Compound, Case, Theory, Remark, Result
surface-hydroxylated m-HfO₂(1̄11) (2.3 OH_t and 2.3 OH_br per nm²), "Cl atom (in Cl5W; bonded to W; Cl-W 2.32 Å; one of 2 alike) of reacted WCl6 (split into Cl5W (on Hf and O) and Cl (on Hf)), θ = 0.76 nm⁻²", r²SCAN ΔSCF on r²SCAN+rVV10 geometries, "its lab check passed, but had no case like this; other products may be lower; less sure, as electrons probably drifted into a level that the hole pulls down", BE(Cl 2p3/2) relative to E_vac of the surface prior to adsorption (single-line experimental calibration) 203.78 eV
bare Rh(111), "Cl atom (in Cl2MoO; bonded to Mo, and to Rh of the surface) of reacted MoOCl4 (split into Cl2MoO (on Rh) and 2 × Cl (on Rh)), coverage 1.01 per nm²", RPBE ΔSCF on r²SCAN+rVV10 geometries, "its lab check passed, but had no case like this; other products may be lower", "Cl 2p3/2 BE (vs. EF, one-point calibration to experiment) 198.76 eV"
OH-terminated α-cristobalite SiO₂(101) bearing 4.9 single Si–OH groups per square nanometer, "Cl atom (in ClOV; bonded to V) of the adsorbed product of the step O-VOCl2* + H → O-VOCl* + HCl (earlier: VOCl3 binds at O-H and loses Cl as HCl), θ = 0.61 nm⁻²", HSE06 ΔSCF on r²SCAN+rVV10 geometries, "its lab check passed, but had no case like this; the product may have lower forms", BE(Cl 2p3/2) relative to E_vac of the surface prior to adsorption (single-line experimental calibration) 204.50 eV
"fluorinated ZnO(101̄0) surface of wurtzite, 11.9 F per nm²", "Cl atom (bonded to Hf, and to Zn of the surface) of intact adsorbed HfCl4, θ = 0.75 nm⁻²", r²SCAN ΔSCF on r²SCAN+rVV10 geometries, "its lab check passed, but had no case like this; the surface is metastable, as it has a lower form; at best metastable, as a reacted form is lower; a bond of the surface opens", BE(Cl 2p3/2) relative to E_vac of the surface prior to adsorption (single-line experimental calibration) 205.84 eV
bare TiN(100) surface, "Cl atom (in Cl3Zr; bonded to Zr, and to Ti of the surface; one of 3 alike) of the adsorbed product of the step ZrCl4 → ZrCl3* + Cl*, θ = 0.86 nm⁻²", r²SCAN ΔSCF on r²SCAN+rVV10 geometries, "its lab check passed, but had no case like this; the product may have lower forms", "Cl 2p3/2 BE (vs. EF, one-point calibration to experiment) 199.56 eV"
"hydroxylated α-Al2O3(0001), with 15.3 bridging OH per nm²", "Cl atom (bonded to Nb; accepting an H bond from O; one of 5 alike) of intact adsorbed NbCl5, coverage 0.73 per nm²", r²SCAN ΔSCF on r²SCAN+rVV10 geometries, "its lab check passed, but had no case like this; a bond of the surface opens", BE(Cl 2p3/2) relative to E_vac of the surface prior to adsorption (single-line experimental calibration) 203.10 eV
"CoSi₂(111) (bare, Si-Co-Si termination)", "Cl atom (bonded to Si and Co of the surface; one of 2 alike) of intact adsorbed SnCl4, θ = 0.91 nm⁻²", RPBE ΔSCF on r²SCAN+rVV10 geometries, "its lab check passed, but had no case like this; partly dissociated, with a bond stretched by over 18%; at best metastable, as a reacted form is lower", "Cl 2p3/2 BE (vs. EF, one-point calibration to experiment) 198.86 eV"
adsorbate-free Co(0001), "Cl atom (in ClGa; bonded to Ga) of reacted GaCl3 (split into ClGa (on Co) and 2 × Cl (on Co)), θ = 1.19 nm⁻²", PBEsol ΔSCF on r²SCAN+rVV10 geometries, "its lab check passed, but had no case like this; other products may be lower; a charge-transfer final state, so the main line may lie higher", "Cl 2p3/2 BE (vs. EF, one-point calibration to experiment) 198.44 eV"
bare GaAs(110) surface, "Cl atom (bonded to As of the surface) of reacted Cl2 (split into Cl (on As) and Cl (on Ga)), θ = 0.74 nm⁻²", r²SCAN ΔSCF on r²SCAN+rVV10 geometries, "its lab check passed, but had no case like this; other products may be lower", BE(Cl 2p3/2) relative to E_vac of the surface prior to adsorption (single-line experimental calibration) 203.68 eV
clean β-Ga₂O₃(010) surface, "Cl atom (in Cl2HSi; bonded to Si) of reacted SiHCl3 (split into Cl2HSi (on Ga and O) and Cl (on Ga)), θ = 0.73 nm⁻²", r²SCAN ΔSCF on r²SCAN+rVV10 geometries, "its lab check passed, but had no case like this; the surface is metastable, as it has a lower form; other products may be lower", BE(Cl 2p3/2) relative to E_vac of the surface prior to adsorption (single-line experimental calibration) 206.41 eV
bixbyite In₂O₃ exposing an adsorbate-free (111) plane, "Cl atom (in Cl3Zr; bonded to Zr, and to In of the surface; one of 2 alike) of reacted ZrCl4 (split into Cl3Zr (on In and O) and Cl (on In)), θ = 0.56 nm⁻²", PBEsol ΔSCF on r²SCAN+rVV10 geometries, "its lab check passed, but had no case like this; other products may be lower", BE(Cl 2p3/2) relative to E_vac of the surface prior to adsorption (single-line experimental calibration) 203.80 eV
hydroxylated monoclinic ZrO₂(1̄11) surface (4.5 bridging OH/nm²), "Cl atom (bonded to Zr of the surface; accepting 2 H bonds from O) of reacted SOCl2 (split into OS (on O and Zr), HCl (with H from the slab, on Zr) and Cl (on Zr)), θ = 0.75 nm⁻²", r²SCAN ΔSCF on r²SCAN+rVV10 geometries, "its lab check passed, but had no case like this; other products may be lower", BE(Cl 2p3/2) relative to E_vac of the surface prior to adsorption (single-line experimental calibration) 202.17 eV
H-terminated Si₀.₅Ge₀.₅(100)-(2×1) (one H per dimer atom), "Cl atom (bonded to Ta; Cl-Ta 2.34 Å; one of 4 alike) of intact adsorbed TaCl5, θ = 0.82 nm⁻²", PBEsol ΔSCF on r²SCAN+rVV10 geometries, "its lab check passed, but had no case like this; one random arrangement of the alloy", BE(Cl 2p3/2) relative to E_vac of the surface prior to adsorption (single-line experimental calibration) 203.62 eV
"bare Ge(100), with buckled dimers (p(2×2))", "Cl atom (bonded to Ge of the surface; one of 2 alike) of the adsorbed product of the step MoO2Cl* → MoO2* + Cl* (earlier: MoO2Cl2 dissociates at its bond to Cl), coverage 0.78 per nm²", r²SCAN ΔSCF on r²SCAN+rVV10 geometries, "its lab check passed, but had no case like this; the product may have lower forms", BE(Cl 2p3/2) relative to E_vac of the surface prior to adsorption (single-line experimental calibration) 203.08 eV
(2×2)-O_fcc/Ir(111) at θ_O = 0.25, "Cl atom (bonded to Ga, and to Ir of the surface) of intact adsorbed GaCl3, θ = 0.98 nm⁻²", RPBE ΔSCF on r²SCAN+rVV10 geometries, "its lab check passed, but had no case like this; at best metastable, as a reacted form is lower", "Cl 2p3/2 BE (vs. EF, one-point calibration to experiment) 198.58 eV"
bare In₀.₅Ga₀.₅As(110) surface, "Cl atom (bonded to Ga of the surface) of reacted Si2Cl6 (split into Cl5Si2 (on As) and Cl (on Ga)), θ = 0.69 nm⁻²", r²SCAN ΔSCF on r²SCAN+rVV10 geometries, "its lab check passed, but had no case like this; the alloy is an ordered stand-in; other products may be lower", BE(Cl 2p3/2) relative to E_vac of the surface prior to adsorption (single-line experimental calibration) 202.82 eV
clean anatase TiO₂(101) surface, "Cl atom (bonded to 3 F, and to O of the surface) of intact adsorbed ClF3, θ = 0.86 nm⁻²", r²SCAN ΔSCF on r²SCAN+rVV10 geometries, "its lab check passed, but had no case like this; at best metastable, as a reacted form is lower; less sure, as electrons probably drifted into a level that the hole pulls down; functionals disagree widely", BE(Cl 2p3/2) relative to E_vac of the surface prior to adsorption (single-line experimental calibration) 209.48 eV
"bare NiSi (010) substrate (Pnma axes, b < a, c)", "Cl atom (bonded to Ge) of intact adsorbed GeCl4, θ = 0.89 nm⁻²", RPBE ΔSCF on r²SCAN+rVV10 geometries, "its lab check passed, but had no case like this; the thin slab distorts; the surface is metastable, as it has a lower form; partly dissociated, with a bond stretched by over 18%; at best metastable, as a reacted form is lower; a charge-transfer final state, so the main line may lie higher", "Cl 2p3/2 BE (vs. EF, one-point calibration to experiment) 198.65 eV"
adsorbate-free Ta(110), "Cl atom (in Cl2Ti; bonded to Ti, and to 2 Ta of the surface; one of 2 alike) of the adsorbed product of the step TiCl3* → TiCl2* + Cl* (earlier: TiCl4 dissociates at its bond to Cl), θ = 0.81 nm⁻²", PBEsol ΔSCF on r²SCAN+rVV10 geometries, "its lab check passed, but had no case like this; may be in another magnetic state; the product may have lower forms", "Cl 2p3/2 BE (vs. EF, one-point calibration to experiment) 199.71 eV"
Si(100)-(2×1):Cl with Cl–Si–Si–Cl dimers, "surface Cl atom (bonded to Ta of the adsorbate; 2.2 Å above the adsorbate-free surface's top heavy atom) beside reacted TaF5 (turned into ClF5Ta (with Cl from the slab, on Si)), θ = 0.85 nm⁻²", PBEsol ΔSCF on r²SCAN+rVV10 geometries, "its lab check passed, but had no case like this; other products may be lower", BE(Cl 2p3/2) relative to E_vac of the surface prior to adsorption (single-line experimental calibration) 204.47 eV
zinc-blende ZnS(110) with 1 H₂S per top Zn (⅓ dissociated into SH and H), "Cl atom (in Cl3Ti; bonded to Ti; one of 3 alike) of the adsorbed product of the step S-H* + TiCl4 → S-TiCl3* + HCl, θ = 0.82 nm⁻²", PBEsol ΔSCF on r²SCAN+rVV10 geometries, "its lab check passed, but had no case like this; the surface is metastable, as it has a lower form; the product may have lower forms", BE(Cl 2p3/2) relative to E_vac of the surface prior to adsorption (single-line experimental calibration) 203.86 eV
"AlN(10-10), with one F on each top Al and one H on each top N", "Cl atom (bonded to Al of the surface; accepting an H bond from N) of reacted BCl3 (split into BCl2F (with F from the slab, with no bond to the surface) and Cl (on Al)), θ = 1.08 nm⁻²", r²SCAN ΔSCF on r²SCAN+rVV10 geometries, "its lab check passed, but had no case like this; other products may be lower", BE(Cl 2p3/2) relative to E_vac of the surface prior to adsorption (single-line experimental calibration) 205.12 eV
amorphous Al₂O₃ on an amorphous InGaZnO₄ substrate, added Cl atom (bonded to 2 Al at 2.36 to 2.42 Å with an angle of 109°; 0.3 Å into the amorphous Al2O3 from the interface) at an O vacancy with added 2 Cl (charge 0; 0.4 Å into the amorphous InGaZnO4 from the interface) in a stack, r²SCAN ΔSCF on HSE06 geometries, atoms' shifts narrowly missed their lab check; one small model of the interface; includes a wider rearrangement of the stack, "core-level Cl 2p3/2 binding energy (on a scale that puts the mean O 1s line of the amorphous Al2O3 at 531 eV, calibrated to one measured line of each element) 198.87 eV"
"Ru(0001), with a quarter layer of O in hcp hollows (2×2)", "Cl atom (bonded to S; one of 2 alike) of intact adsorbed SOCl2, coverage 0.99 per nm²", PBEsol ΔSCF on r²SCAN+rVV10 geometries, "at best metastable, as a reacted form is lower", "Cl 2p3/2 BE (vs. EF, one-point calibration to experiment) 198.29 eV"